Calculated properties

Formula	Case	Method	CBM depth below vacuum [eV]
CdO	(110) film, about 14 Å thick	SCAN	5.46